{"formula": "In4AlSb5", "sg": "I-4m2", "case": "Te substituting for Sb (site 3 of 3), 4% Te", "xc": "vdW-DF3-opt2", "theoretical E_gap (HOMO-LUMO) [eV]": 0.000}
{"formula": "perovskite LuGaO3 (001) surface", "sg": "Pnma", "case": "10.3-Å-thick slab", "xc": "hybrid DFT (HSE06)", "theoretical direct band gap [eV]": 4.248}
{"formula": "CrRu2Co", "sg": "P4/mmm", "case": "neutral cobalt-site vacancy (V_{Co}), 32-atom supercell", "xc": "DFT (r2SCAN)", "remark": "doubtful", "mean outward NN displacement Δr around the defect [angstrom]": -0.011, "displacement d_max of the most displaced host atom [angstrom]": 0.027}
{"formula": "InGaSeTe", "sg": "P3m1", "xc": "DFT-LDA", "remark": "doubtful: the gap is so narrow that the bands may be inverted", "CBM effective mass [m₀]": 0.41}
{"formula": "Ta2Si (100) surface", "sg": "Pnma", "case": "10.1-Å-thick slab", "xc": "DFT (PBEsol)", "surface energy [J/m²]": 3.4}
{"formula": "Sc4Pt2AgCu", "sg": "R-3m", "case": "neutral Cu-on-Ag antisite, 32-atom cell, from the pure elements", "xc": "DFT (r2SCAN)", "defect formation enthalpy ΔHf [eV]": -0.1}
{"formula": "TiMo3C2N2", "sg": "P3m1", "xc": "hybrid DFT (HSE06)", "density of electronic states g(E) within roughly 0.4 eV on either side of the Fermi level [states/eV per atom]": 0.243, "spin polarization P close to the Fermi level [%]": -9.39, "largest atomic spin magnetic moment [μB]": 0.504}
{"formula": "Ba2CoB2O6 (100) surface", "sg": "C2/m", "case": "8.3-Å-thick slab", "xc": "DFT (PBEsol)", "remark": "not the ground state", "surface energy [J/m²]": 0.6}
{"formula": "YRh4Si2", "sg": "P42/mnm", "case": "Ga substituting for Si, 1 in 8", "xc": "DFT (PBEsol)", "density of electronic states g(E) within roughly 0.4 eV on either side of the Fermi level [states/eV per atom]": 0.660}
{"formula": "purple gold (AuAl2)", "case": "Bi at the Al position, 1 in 32", "xc": "SG4", "remark": "doubtful", "substitution energy [eV]": 1.4}
{"formula": "TiPdGe (11-20) surface", "sg": "P-6m2", "case": "10.6-Å-thick slab", "xc": "DFT (r2SCAN)", "WF [eV]": 4.4}
{"formula": "IrIn2O6 (001) surface", "sg": "P42/mnm", "case": "4.9-Å-thick slab", "xc": "DFT (r2SCAN)", "WF [eV]": 4.6}
{"formula": "NbPd14Au", "sg": "P4/mmm", "case": "neutral Pd vacancy (site 1 of 5), 32-atom cell", "xc": "HSE03", "density of electronic states g(E) within roughly 0.4 eV on either side of the Fermi level [states/eV per atom]": 0.786}
{"formula": "LaRuFeP2 (100) surface", "sg": "I-4m2", "case": "9.8-Å-thick slab", "xc": "DFT-LDA", "WF [eV]": 4.4}
{"formula": "Cd7S2Se3Te2", "sg": "Cm", "xc": "HISS", "theoretical widest gap in the density of states around EF [eV]": 1.133, "theoretical E_gap (HOMO-LUMO) [eV]": 1.133}
{"formula": "LaPdGeN", "sg": "P4/nmm", "case": "oxygen substitutional on nitrogen (O_{N}), 1 of 8 replaced", "xc": "r2SCAN+rVV10", "substitution energy [eV]": -2.4}
{"formula": "brookite TiO2", "experiment": "a = 9.19 Å (oP24, on the paper's own axes), density 4.119 g/cm³ (brookite, X-ray density)", "xc": "DFT (r2SCAN)", "length of lattice vector a [angstrom]": 5.132, "lattice constant b [angstrom]": 9.191, "c lattice constant [angstrom]": 5.457, "ρ [g cm⁻³]": 4.122, "average nearest-neighbour interatomic distance [angstrom]": 1.878, "mean Ti–neighbor distance (6 nearest neighbors) [angstrom]": 1.961}
{"formula": "Nb3In", "sg": "P4/mmm", "case": "neutral Nb vacancy (14-fold site), 32-atom cell, Nb-rich", "xc": "PET-MAD-S 1.6 (machine-learned potential)", "defect formation enthalpy ΔHf [eV]": 2.9}
{"formula": "V2Cr2Al5", "sg": "Immm", "xc": "DFT (r2SCAN)", "remark": "doubtful", "theoretical bandgap energy [eV]": 0.0}
{"formula": "Fe2NiPt4In", "sg": "Fmmm", "xc": "r2SCAN+rVV10", "density of electronic states g(E) within roughly 0.4 eV on either side of the Fermi level [states/eV per atom]": 0.572, "spin polarization P close to the Fermi level [%]": -49.61, "largest atomic spin magnetic moment [μB]": 3.395}
{"formula": "ReO3", "sg": "P6/mmm", "case": "(10-10) surface, 12.3 Å film", "experiment": "ReO3 (Pm-3m): work function 6.75 eV (film, polycrystalline)", "xc": "DFT-LDA", "WF [eV]": 6.9}
{"formula": "MoSeTe", "sg": "P63mc", "case": "2D sheet, 1-layer-thick film", "xc": "vdW-DF3-opt1", "remark": "doubtful", "ionization potential (IP) [eV]": 5.7}
{"formula": "MgHfIr2 (110) surface", "sg": "P4/mmm", "case": "11.4-Å-thick slab", "xc": "optB86b-vdW", "WF [eV]": 4.7}
{"formula": "Na2AgCl3", "sg": "Immm", "xc": "hybrid DFT (HSE06)", "E_form [eV per atom]": -1.5}
{"formula": "Ta2CrC3", "sg": "P-3m1", "case": "hafnium substitutional on chromium (Hf_{Cr}), 1 of 8 replaced", "xc": "DFT (r2SCAN)", "remark": "doubtful: two programs disagree under PBEsol", "density of electronic states g(E) within roughly 0.4 eV on either side of the Fermi level [states/eV per atom]": 0.263, "net μ_spin per cell [μB]": 16.97}
{"formula": "InGaAsSb", "sg": "P4mm", "xc": "HISS", "density of electronic states g(E) within roughly 0.2 eV on either side of the Fermi level [states/eV per atom]": 0.302, "mean magnitude of the group velocity on the Fermi surface [10⁵ m/s]": 9.436}
{"formula": "GaAl4NAs4", "sg": "Cm", "case": "tellurium substitutional on arsenic (Te_{As}) (site 1 of 4), 1 of 20 replaced", "xc": "PET-MAD-S 1.6 (machine-learned potential)", "substitution energy [eV]": 0.3}
{"formula": "Sc4TiN5 (110) surface", "sg": "I4/mmm", "case": "4.4-Å-thick slab", "xc": "hybrid DFT (HSE06)", "theoretical bandgap energy [eV]": 0.0}
{"formula": "La2Rh4GaSn3", "sg": "P-4m2", "case": "neutral tin-site vacancy (V_{Sn}) (5-fold site), 30-atom cell, μi = μi(pure element)", "xc": "DFT (PBEsol)", "defect formation enthalpy ΔHf [eV]": 2.5}
{"formula": "Ba2MnReO6", "sg": "I4/mmm", "case": "neutral oxygen-site vacancy (V_{O}) (site 1 of 2), 30-atom supercell", "xc": "hybrid DFT (HSE06)", "remark": "doubtful", "net μ_spin per cell [μB]": 9.999, "largest atomic spin magnetic moment [μB]": 4.457}
{"formula": "rock salt ScS", "sg": "Fm-3m", "case": "tin substitutional on scandium (Sn_{Sc}), 1 of 16 replaced", "xc": "DFT-LDA", "density of electronic states g(E) within roughly 0.4 eV on either side of the Fermi level [states/eV per atom]": 0.522}
{"formula": "Co4InSe8", "sg": "F-43m", "case": "Sn substituting for In, 1 in 4", "xc": "optB88-vdW", "density of electronic states g(E) within roughly 0.4 eV on either side of the Fermi level [states/eV per atom]": 0.646}